Calculations on neutral hydrogen in an interstitial position in monoclinic HfZrAs₂S₂ (C2, no. 5) (30-atom supercell, elemental reference states) with SOGGA (remark: doubtful: it includes the strain energy of another functional's geometry) yield a formation energy E_f of 0.43 eV. Calculations on the (101) face of tetragonal MgGa₂Te₄ (I4̄2m, no. 121) (5.4 Å thick film) with PBEsol yield a surface energy γ of 0.36 J/m^2. With LDA, we obtain for the (010) surface of LiVTiSe4 (Cm) (6.9 Å film) an electronic density of states near the Fermi level (within about 0.2 eV) of 0.536 states/eV per atom, a spin polarization around the Fermi energy of 11.02 % and a highest spin magnetic moment among all atomic sites of 1.529 μB. With PET-OMat-S (machine-learned potential), we obtain for orthorhombic Pt₆NiZn₂ (Fmmm, no. 69) (remark: without LO-TO splitting) a highest-frequency Γ mode without LO–TO splitting of 223 cm-1. With r2SCAN, we obtain for hexagonal HfTiGe (P6̄2m, no. 189) a theoretical E_gap of 0.00 eV. With rVV10, we obtain for an atomically thin sheet of monoclinic MoTlOI₄ (C2, no. 5) (layer count 2) (remark: not the ground state) a net spin moment of 0.14 Bohr magnetons per atom. Calculations on the (110) face of tetragonal Mg₄GaSn₅ (P4/mmm, no. 123) (7.1 Å thick film) with HSE06 yield an electronic density of states near the Fermi level (within about 0.2 eV) of 0.408 states/eV per atom. Calculations on Ti₃C₂Si MAX phase with HSE06 yield an electronic density of states near the Fermi level (within about 0.4 eV) of 0.248 states/eV per atom.